First-principles data

HSE06 on r²SCAN+rVV10 geometries predicts that wurtzite AlN containing 8.33 at.% gadolinium relative to total cations (zero stress, single Al44Gd4N48 SQS, homogeneous polarization switching via the nonpolar h-BN-like phase) (remark: not checked against measurements) has a ΔE_sw (switching barrier) of 230.8 meV per formula unit.
r²SCAN predicts that cation–anion codoped Pca2₁ ZrO2 (Y on 12.5% of cation sites, F on 6.25% of anion sites) (cell relaxed to zero stress, single Zr28Y4O60F4 SQS, lowest-energy polarization inversion path found with no imposed uniformity, 32 f.u.) (remark: not checked against measurements) has a ΔE_sw (switching barrier) of 41.7 meV per formula unit.
GGA-PBEsol predicts that polar orthorhombic (Pca21) Hf0.5Zr0.5O2 with Gd on 3.12% of the cation sites and F on 1.56% of the anion sites (stress-free, one quasi-random Zr16Hf15GdO63F cell, uniform polarization reversal with the polar and spacer layers swapping roles) (remark: not checked against measurements; another path to the same state is lower) has a ΔE_sw (switching barrier) of 97.5 meV per formula unit.
LDA predicts that Ca/Ta co-substituted wurtzite AlN with cation-site fractions of 16.7% Ca and 8.33% Ta (cell relaxed to zero stress, single Al36Ca8Ta4N48 SQS, lowest-energy polarization inversion path found with no imposed uniformity, 48 f.u.) (remark: not checked against measurements) has a ΔE_sw (switching barrier) of 70.3 meV per formula unit.
r²SCAN+rVV10 gives wurtzite Al0.75Sc0.25N with germanium substituted on 12.5% of cation sites and a compensating cation-vacancy concentration of 4.17% of cation sites (cell relaxed to zero stress, single Al28Sc12Ge6N48 SQS, lowest-energy polarization inversion path found with no imposed uniformity, 48 f.u.) (remark: not checked against measurements) a ΔE_sw (switching barrier) of 61.8 meV per formula unit.
GGA-PBEsol gives wurtzite AlN containing 41.7 at.% gadolinium relative to total cations (cell relaxed to zero stress, single Al28Gd20N48 SQS, lowest-energy polarization inversion path found with no imposed uniformity, 48 f.u.) (remark: not checked against measurements) a ΔE_sw (switching barrier) of 33.3 meV per formula unit.
HSE06 on r²SCAN+rVV10 geometries gives polar orthorhombic HfO2 (space group Pca2₁) ((011) film biaxially strained by -3%, P reversal in 32 f.u., lowest path found, path unconstrained) (remark: not checked against measurements; the path passes a structure below both polar states) a ΔE_sw (switching barrier) of 17.9 meV per formula unit.
GGA-PBEsol gives polar orthorhombic (Pca21) HfO2 with Si on 6.25% of the cation sites ((001) film at -1% biaxial strain, one quasi-random Hf30Si2O64 cell, uniform polarization reversal with oxygen crossing the cation planes, through Pbcm) (remark: not checked against measurements) a ΔE_sw (switching barrier) of 181.1 meV per formula unit, an end-point energy difference of the switching path (final minus initial) at fixed dopant arrangement of 1.2 meV per formula unit and a spontaneous polarization P_s (half the switched charge along c) of 78.7 μC/cm².
GGA-PBEsol gives wurtzite Al0.67Sc0.33N with Lu on 8.33% of the cation sites (stress-free, one quasi-random Al28Sc16Lu4N48 cell, uniform polarization reversal through the layered hexagonal structure) (remark: not checked against measurements) a ΔE_sw (switching barrier) of 45.5 meV per formula unit, an end-point energy difference of the switching path (final minus initial) at fixed dopant arrangement of 2.9 meV per formula unit and a spontaneous polarization P_s (half the switched charge along c) of 99.1 μC/cm².
r²SCAN predicts that cation–anion codoped Pca2₁ HfO2 (V on 3.12% of cation sites, N on 1.56% of anion sites) (zero stress, single Hf31VO63N SQS cell, homogeneous polarization switching with polar and spacer layers interchanged) (remark: not checked against measurements) has a ΔE_sw (switching barrier) of 53.2 meV per formula unit, an end-point energy difference of the switching path (final minus initial) at fixed dopant arrangement of 9.9 meV per formula unit and a spontaneous polarization P_s (half the switched charge along c) of 48.9 μC/cm².
r²SCAN+rVV10 predicts that polar Pca2₁ HfO2 containing Ca on 3.12% of cation sites together with compensating O-site vacancies on 1.56% of O sites ((001) film, -2% biaxial strain, Hf31CaO63 SQS cell, homogeneous polarization switching via Pbcm with O crossing the cation planes) (remark: not checked against measurements) has a ΔE_sw (switching barrier) of 147.4 meV per formula unit, an end-point energy difference of the switching path (final minus initial) at fixed dopant arrangement of -0.1 meV per formula unit and a spontaneous polarization P_s (half the switched charge along c) of 65.5 μC/cm².
r²SCAN gives HfO2 (polar orthorhombic, No. 29) doped with Sc and Ta on 3.12% and 3.12% of the cation sites respectively (cell relaxed to zero stress, single Hf30ScTaO64 SQS, lowest-energy polarization inversion path found with no imposed uniformity, 32 f.u.) (remark: not checked against measurements) a ΔE_sw (switching barrier) of 62.9 meV per formula unit.
LDA gives polar orthorhombic (Pca21) HfO2 with Gd on 6.25% of the cation sites, Si on 3.12% of the cation sites and compensating vacancies on 1.56% of the O sites (stress-free, one quasi-random Hf29Gd2SiO63 cell, uniform polarization reversal through the tetragonal structure) (remark: not checked against measurements) a ΔE_sw (switching barrier) of 50.2 meV per formula unit, an end-point energy difference of the switching path (final minus initial) at fixed dopant arrangement of 30.7 meV per formula unit and a spontaneous polarization P_s (half the switched charge along c) of 48.0 μC/cm².
LDA predicts that polar orthorhombic (Pca21) Hf0.5Zr0.5O2 with Ce on 6.25% of the cation sites (stress-free, one quasi-random Hf15Zr15Ce2O64 cell, uniform polarization reversal through the tetragonal structure) (remark: not checked against measurements) has a ΔE_sw (switching barrier) of 43.8 meV per formula unit, an end-point energy difference of the switching path (final minus initial) at fixed dopant arrangement of 2.9 meV per formula unit and a spontaneous polarization P_s (half the switched charge along c) of 53.8 μC/cm².
r²SCAN+rVV10 gives Ce-doped polar orthorhombic (Pca2_1) HfO2 with Ce on 6.25% of cation sites, the dopants filling adjacent cation planes normal to the polar phase's c axis in turn (Hf30Ce2O64 simulation cell under stress-free conditions, homogeneous 180° switching with the roles of the ferroelectric and spacer layers reversed) (remark: not checked against measurements; another path to the same state is lower) a ΔE_sw (switching barrier) of 82.7 meV per formula unit.
GGA-PBEsol gives polar orthorhombic (Pca2_1) Hf0.5Zr0.5O2, La on 3.12% of cation sites, Y on 3.12% of cation sites, compensating O vacancies on 1.56% of O sites (unstressed, one Hf15Zr15LaYO63 SQS, uniform polarization inversion, SA-type oxygen displacement across the cation planes, Pbcm structure on the path) (remark: not checked against measurements) a ΔE_sw (switching barrier) of 142.6 meV per formula unit, an end-point energy difference of the switching path (final minus initial) at fixed dopant arrangement of -2.4 meV per formula unit and a spontaneous polarization P_s (half the switched charge along c) of 65.9 μC/cm².
HSE06 on r²SCAN+rVV10 geometries predicts that polar Pca2₁ HfO2 containing Ca on 6.25% of cation sites together with compensating O-site vacancies on 3.12% of O sites (unstressed, one Hf30Ca2O62 SQS, uniform polarization inversion, SA-type oxygen displacement across the cation planes, Pbcm structure on the path) (remark: not checked against measurements) has a ΔE_sw (switching barrier) of 178.7 meV per formula unit.
r²SCAN+rVV10 predicts that wurtzite GaN containing 8.33 at.% scandium relative to total cations (film orientation (0001), biaxial strain +1%, one Ga44Sc4N48 SQS, switching path: uniform, via layered hexagonal) (remark: not checked against measurements) has a ΔE_sw (switching barrier) of 462.5 meV per formula unit and an end-point energy difference of the switching path (final minus initial) at fixed dopant arrangement of 0.0 meV per formula unit.
LDA predicts that polar Pca2₁ ZrO2 containing Ca on 3.12% of cation sites together with compensating O-site vacancies on 1.56% of O sites ((111) film, +1% biaxial strain, one Zr31CaO63 SQS, lowest-barrier unconstrained switching path found, 32 f.u.) (remark: not checked against measurements) has a ΔE_sw (switching barrier) of 16.3 meV per formula unit.
LDA predicts that Mg/Ta co-substituted wurtzite AlN with cation-site fractions of 25% Mg and 12.5% Ta (film orientation (0001), biaxial strain 0%, one Al30Mg12Ta6N48 SQS, switching path: uniform, via layered hexagonal) (remark: not checked against measurements) has a ΔE_sw (switching barrier) of 189.9 meV per formula unit, an end-point energy difference of the switching path (final minus initial) at fixed dopant arrangement of -0.6 meV per formula unit and a spontaneous polarization P_s (half the switched charge along c) of 122.1 μC/cm².
HSE06 on r²SCAN+rVV10 geometries predicts that w-GaN with 25% Sc on the cation sublattice, ordered as complete columns parallel to c (zero stress, Ga36Sc12N48 supercell, lowest-energy unconstrained polarization switching path found for 48 formula units) (remark: not checked against measurements) has a ΔE_sw (switching barrier) of 89.9 meV per formula unit.
r²SCAN+rVV10 gives polar orthorhombic HfO2 with Ce substituting for 12.5% of the cations (zero stress, single Hf28Ce4O64 SQS cell, homogeneous polarization switching with polar and spacer layers interchanged) (remark: not checked against measurements; another path to the same state is lower) a ΔE_sw (switching barrier) of 81.2 meV per formula unit.
LDA predicts that wurtzite ZnO with Mg on 50% of the cation sites ((0001) film at -3% biaxial strain, one quasi-random Zn24Mg24O48 cell, lowest unconstrained path found for polarization reversal in 48 formula units) (remark: not checked against measurements) has a ΔE_sw (switching barrier) of 67.4 meV per formula unit.
LDA predicts that HfO2 (polar orthorhombic, No. 29) doped with La and Nb on 6.25% and 6.25% of the cation sites respectively (zero stress, one Hf28La2Nb2O64 SQS supercell, coherent switching path through the t-phase) (remark: not checked against measurements; the tetragonal structure is distorted) has a ΔE_sw (switching barrier) of 48.8 meV per formula unit, an end-point energy difference of the switching path (final minus initial) at fixed dopant arrangement of -5.5 meV per formula unit and a spontaneous polarization P_s (half the switched charge along c) of 54.9 μC/cm².
r²SCAN gives orthorhombic HfO2 (Pca21, No. 29) with 12.5% of its cations replaced by Al, one (001) cation plane being filled before the adjacent one is started, and 3.12% of its O sites left vacant to balance the charge (shift-across path via Pbcm (O crosses the cation planes), homogeneous reversal, Hf28Al4O62 cell, zero stress) (remark: not checked against measurements) a ΔE_sw (switching barrier) of 131.4 meV per formula unit, an end-point energy difference of the switching path (final minus initial) at fixed dopant arrangement of 0.0 meV per formula unit and a spontaneous polarization P_s (half the switched charge along c) of 76.1 μC/cm².
r²SCAN+rVV10 gives wurtzite AlN with La on 25% of the cation sites (stress-free, one quasi-random Al36La12N48 cell, uniform polarization reversal through the layered hexagonal structure) (remark: not checked against measurements) a ΔE_sw (switching barrier) of 319.3 meV per formula unit, an end-point energy difference of the switching path (final minus initial) at fixed dopant arrangement of 17.7 meV per formula unit and a spontaneous polarization P_s (half the switched charge along c) of 115.7 μC/cm².
r²SCAN gives wurtzite ZnO containing 33.3 at.% calcium relative to total cations (cell relaxed to zero stress, single Zn32Ca16O48 SQS, lowest-energy polarization inversion path found with no imposed uniformity, 48 f.u.) (remark: not checked against measurements) a ΔE_sw (switching barrier) of 34.4 meV per formula unit.
GGA-PBEsol gives wurtzite AlN containing 25 at.% scandium relative to total cations ((0001) film, 0% biaxial strain, one Al36Sc12N48 SQS, lowest-barrier unconstrained switching path found, 48 f.u.) (remark: not checked against measurements) a ΔE_sw (switching barrier) of 73.4 meV per formula unit.
HSE06 on r²SCAN+rVV10 geometries gives wurtzite Al0.67Sc0.33N with substitutional Ca (8.33% of cations) and substitutional O (8.33% of anions) (cell relaxed to zero stress, single Al28Sc16Ca4N44O4 SQS, lowest-energy polarization inversion path found with no imposed uniformity, 48 f.u.) (remark: not checked against measurements) a ΔE_sw (switching barrier) of 61.1 meV per formula unit.
r²SCAN+rVV10 gives polar orthorhombic (Pca21) HfO2 with 50% Zr on the cation sites, the dopants filling adjacent cation planes in turn, normal to the a axis (tetragonal-phase-mediated homogeneous ferroelectric switching, Hf16Zr16O64 supercell, zero external stress) (remark: not checked against measurements) a ΔE_sw (switching barrier) of 61.6 meV per formula unit, an end-point energy difference of the switching path (final minus initial) at fixed dopant arrangement of 0.0 meV per formula unit and a spontaneous polarization P_s (half the switched charge along c) of 53.9 μC/cm².
GGA-PBEsol predicts that HfO2 (polar orthorhombic, No. 29) doped with Gd and Nb on 6.25% and 6.25% of the cation sites respectively (unstressed, one Hf28Gd2Nb2O64 SQS, uniform polarization inversion, SA-type oxygen displacement across the cation planes, Pbcm structure on the path) (remark: not checked against measurements) has a ΔE_sw (switching barrier) of 154.5 meV per formula unit, an end-point energy difference of the switching path (final minus initial) at fixed dopant arrangement of 1.3 meV per formula unit and a spontaneous polarization P_s (half the switched charge along c) of 67.4 μC/cm².
GGA-PBEsol predicts that wurtzite GaN with 16.7% Sc on the cation sublattice, the Sc atoms occupying only every other basal plane (zero stress, Ga40Sc8N48 supercell, homogeneous polarization switching via the layered hexagonal phase) (remark: not checked against measurements) has a ΔE_sw (switching barrier) of 324.3 meV per formula unit and an end-point energy difference of the switching path (final minus initial) at fixed dopant arrangement of 0.2 meV per formula unit.